DFT results

We ran PBEsol on Lu₂CoIn₃ [P6₃/mmc] (magnetic moments reversed on every other (0001) plane) and found that its net spin moment is 0.00 Bohr magnetons per atom.